Calculated properties

monoclinic Sc4GeSbSe2 (P2/m) / r2SCAN / elastic constant (C46) 14.1 GPa
hexagonal Ca6RhSb2 (P-62m) / r2SCAN+rVV10 / elastic constant (C11) 74.3 GPa / elastic constant (C12) 28.8 GPa / elastic constant (C13) 25.9 GPa / elastic constant (C33) 68.1 GPa / elastic constant (C44) 27.4 GPa